Calculated properties

We ran PET-OMAD-S (machine-learned potential) on Sn substituting for Sb in Al2AsSb (R3m) (1 in 7) and found that its ΔE_sub is 1.1 eV.